Computed values

Crystal & Symmetry & Case & Functional & Result \\
\hline
Fe$_5$CoTe$_6$ & P$\bar{3}$m1 & - & MACE-MPA-0 (machine-learned potential) & lowest optical phonon at the zone centre (negative if imaginary) 48.97 cm⁻¹ \\
HfGeO4 & Cmmm & +1% biaxial strain in the (001) plane & LDA & lowest optical phonon at the zone centre (negative if imaginary) 141.3 cm⁻¹; mean electronic relative permittivity 4.663; long-wavelength refractive index (mean over directions) 2.159 \\
ordered W$_{0.75}$Mo$_{0.25}$S$_2$ & P$\bar{6}$m2 & - & PBE+D3(BJ) & lowest optical phonon at the zone centre (negative if imaginary) 20.44 cm⁻¹; mean electronic relative permittivity 11.92 \\
MgIr$_2$O$_4$ & Fd$\bar{3}$m & (001) biaxial strain, ε$_∥$ = +3%, ε$_⊥$ = 0 & PET-OMAD-S (machine-learned potential) & lowest optical phonon at the zone centre (negative if imaginary) 123.8 cm⁻¹ \\
BiInSe$_3$ & - & two-dimensional (2D) nanosheet, biaxially strained in plane by +0.75% & MACE-MPA-0 (machine-learned potential) & lowest optical phonon at the zone centre (negative if imaginary) 15.50 cm⁻¹ \\
wurtzite AlN & P6$_3$mc & uniaxial strain ε = -2% along [0001] & PBE+D2 & lowest optical phonon at the zone centre (negative if imaginary) 230.5 cm⁻¹ \\
In2Ga3N5 & C2 & - & PBE & lowest optical phonon at the zone centre (negative if imaginary) 134.6 cm⁻¹ \\
ordered Cd$_{0.2}$Zn$_{0.8}$S$_{0.6}$Se$_{0.4}$ & R3m & - & PET-MAD-S 1.6 (machine-learned potential) & lowest optical phonon at the zone centre (negative if imaginary) 33.94 cm⁻¹ \\
CsCl-type LiAg & Pm$\bar{3}$m & uniaxial strain ε = -2% along [110] & vdW-DF-C09 & lowest optical phonon at the zone centre (negative if imaginary) 332.0 cm⁻¹ \\
Ta$_2$Cr$_2$TiC$_5$ & I4/mmm & - & SevenNet-l3i5 (machine-learned potential) & lowest optical phonon at the zone centre (negative if imaginary) 37.01 cm⁻¹ \\
ordered AgCl$_{0.5}$I$_{0.5}$ & P3m1 & - & GFN1-xTB (tight binding) & lowest optical phonon at the zone centre (negative if imaginary) 28.21 cm⁻¹ \\
B1 AgBr & - & biaxial ε$_∥$ = +0.5%, (111) plane & PET-MAD-S 1.6+D3(BJ) (machine-learned potential) & lowest optical phonon at the zone centre (negative if imaginary) 82.69 cm⁻¹ \\